{"compound": "TiN metal gate on 1.8 nm of HfO2 over 0.7 nm of SiO2 with 2 aluminum atom(s) in the capping plane and with 3 oxygen-plane and 4 contact-plane sites vacant", "method": "Our DFT code (LDA)", "threshold voltage [V]": 0.793, "log10 of the gate leakage current density [A/cm²]": -7.85, "effective WF [eV]": 5.00, "separation work [J/m^2]": 8.18}
{"compound": "10 µm of 2H-AlN, doped to 6e16 cm⁻³", "method": "VASP (mBJ)", "VBR [V]": 2690, "critical electric field [MV/cm]": 8.40, "log10 of the tunneling current density at breakdown [A/cm²]": -7.05, "electron drift speed at breakdown [10⁷ cm/s]": 0.673}
{"compound": "rubidium germanium bromide", "space_group": "Cc, #9", "system": "hydrogen interstitial", "method": "the study of a defect (r2SCAN+rVV10, against HSE06's band edges)", "defect formation energy E_f (EF at midgap, most favorable chemical potentials) [eV]": 1.05, "defect formation energy of the +1 hydrogen interstitial at the valence band edge with respect to gaseous H2 [eV]": 1.62}
{"compound": "α-PbO2-type GeO2", "space_group": "Pbcn", "method": "r²SCAN", "E_form [eV atom⁻¹]": -1.78, "expt.": "GeO2 (phase not stated): formation enthalpy = -580 kJ/mol (298 K)"}
{"compound": "AcGaSi", "space_group": "Cmcm, #63", "method": "r²SCAN", "magnetization M [μ_B/atom]": 0.00}
{"compound": "CrIr3(111) surface", "space_group": "Pm-3m, #221", "system": "no spin", "method": "PBE", "vacuum work function [eV]": 5.34}
{"compound": "PbGeS2", "space_group": "P-1", "system": "(001) surface", "method": "r2SCAN+rVV10", "valence band maximum below the vacuum level [eV]": 4.50}
{"compound": "Rh3CuSn2", "space_group": "Cmmm", "method": "PBEsol", "E_form [eV atom⁻¹]": -0.33}
{"compound": "sodium hexafluoroplumbate", "space_group": "P-31m, #162", "method": "r2SCAN+rVV10", "E_form [eV atom⁻¹]": -2.53}
{"compound": "tetragonal CoSe", "space_group": "P4/nmm", "method": "r²SCAN", "largest site-resolved magnetic moment [μB]": 1.66, "magnetization [T]": 0.00, "magnitude of the spin polarization at the Fermi level [%]": 0.0, "E(lowest non-FM order) − E(FM) [meV per magnetic atom]": -58}
{"compound": "thin H–Ge4–H layer compressed by 1% and carrying 1.5×10¹³ excess electrons per square centimeter", "method": "VASP (PBE, rigid bands)", "Stark shift ΔEg [meV]": -44, "gate voltage [V]": 2.28, "capacitance-equivalent thickness (CET) [nm]": 1.74}
{"compound": "NaCl-type magnesium selenide", "method": "r²SCAN", "D_calc [g/cc]": 4.18, "atomization energy per atom [eV atom⁻¹]": 3.58, "expt.": "density = 4.21 g/cm³ (rock salt); MgSe (phase not stated): cohesive energy = 662 kJ/mol (heats of formation)"}
{"compound": "Na5C2H3Cl5", "space_group": "P2/m, #10", "method": "a fit to the RPA's screening (on r2SCAN's bands)", "range-separation parameter of the model dielectric function [Å⁻¹]": 1.26}
{"compound": "Cl5Mg4P", "space_group": "C2/m, #12", "system": "start: r²SCAN", "method": "GW (G0W0@r2SCAN)", "calculated Eg [eV]": 3.95}
{"compound": "NaTeF5", "space_group": "Cm", "method": "PBEsol", "E_form [eV atom⁻¹]": -2.34}
{"compound": "B2 CoHf(110) surface", "method": "RPBE", "DFT-RPBE adsorption energy E_ads of Cl [eV]": -2.04, "RPBE-calculated adsorption energy E_ads for OH [eV]": -1.67, "RPBE adsorption energy difference ΔE_Cl − ΔE_OH [eV]": -0.38}
{"compound": "CsNa4LaO4", "space_group": "P-3m1", "method": "r²SCAN", "mean atomic volume [Å3/atom]": 18.0}
{"compound": "KPrO2", "space_group": "R-3m", "method": "r²SCAN", "separation between the STH level and the top of the valence band [eV]": 1.43, "energy gain upon hole self-trapping [eV]": 0.53}
{"compound": "K2ZnH4", "space_group": "P21/m", "method": "r²SCAN", "high-frequency dielectric constant ε∞ (r2SCAN)": 2.76}
{"compound": "BeSe2Zn", "space_group": "Pna2_1, #33", "system": "lithium replacing beryllium", "method": "r2SCAN+rVV10, against HSE06's band edges", "donor ionization energy ΔED from the conduction band edge [eV]": 3.70}
{"compound": "HSiMe(cyclo-NC3H6)(NH-i-Pr) precursor at a process temperature of 150 °C", "method": "B3LYP-D3(BJ) energies with OrbMol vibrations in transition-state theory", "log (base 10) of the selectivity factor for oxide": 11.5}
{"compound": "cubic GaN doped with magnesium to a concentration of 10^16.5 cm⁻³ and annealed at 900 °C after growth at 1200 °C, anion share 1 and a hydrogen pressure of 10^−1 bar", "method": "VASP (PBEsol)", "remark": "hydrogen from H2 or its compound with the anion, whichever gives it the lower chemical potential", "acceptor ionization energy [eV]": 0.127}
{"compound": "KBaAs", "space_group": "F-43m", "system": "(211) surface", "method": "r2SCAN+rVV10", "remark": "may be polar", "surface energy [J/m^2]": 0.58}
{"compound": "ZnRh2Se4", "space_group": "Fd-3m", "method": "HSE06", "calculated Eg [eV]": 1.33}
{"compound": "GaP doped to 10^16.75 cm⁻³ with magnesium, grown at 1000 °C in 10^−1 bar of hydrogen with the anion chemical potential a fraction 0.8 of the way from the anion-poor to the anion-rich limit, and subsequently annealed at 550 °C", "method": "VASP (PBEsol with hybrid band edges)", "decimal logarithm of the hole number density per cubic centimetre": 16.71, "acceptor ionization energy [eV]": 0.0392, "log10 of the compensating charge density in cm⁻³": 15.51, "log10 of the solid solubility limit in atoms/cm³": 18.48, "thermodynamic supersaturation [eV]": -0.817}
{"compound": "lithium bismuthate", "space_group": "R3c, #161", "method": "r²SCAN", "D_calc [g/cc]": 7.58, "decomposition energy (negative if stable) [meV per atom]": 9, "atomization energy per atom [eV atom⁻¹]": 3.81}
{"compound": "AlBMg2O5", "space_group": "Pbam, #55", "method": "r²SCAN", "D_calc [g/cc]": 3.44, "decomposition energy (negative if stable) [meV per atom]": 2, "atomization energy per atom [eV atom⁻¹]": 6.07}
{"compound": "GaSe doped to 10^17.5 cm⁻³ with zinc and grown at 900 °C with the anion chemical potential a fraction 0.7 of the way from the anion-poor to the anion-rich limit", "method": "VASP (PBEsol with hybrid band edges)", "decimal logarithm of the hole number density per cubic centimetre": 14.57, "log10 of the solid solubility limit in atoms/cm³": 18.59, "thermodynamic supersaturation [eV]": -0.456}
{"compound": "B6O12SZn4", "space_group": "I-43m, #217", "method": "r2SCAN+rVV10", "D_calc [g/cc]": 4.15, "decomposition energy (negative if stable) [meV per atom]": -32, "atomization energy per atom [eV atom⁻¹]": 5.86}
{"compound": "CsCl-type ruthenium monosilicide(211) surface", "method": "r²SCAN", "surface energy [J/m^2]": 2.02}
{"compound": "CdHf2", "space_group": "I4/mmm, #139", "system": "no spin", "method": "r2SCAN+rVV10", "D_calc [g/cc]": 12.16, "atomization energy per atom [eV atom⁻¹]": 5.00, "total density of states (TDOS) at EF [per eV per atom]": 0.78}
{"compound": "BPt3(001) surface", "space_group": "Cm, #8", "method": "RPBE", "DFT-RPBE adsorption energy E_ads of H [eV]": -0.18, "DFT-RPBE adsorption energy E_ads of S [eV]": -0.66, "hydrogen adsorption energy minus sulfur adsorption energy calculated with the RPBE functional [eV]": 0.48}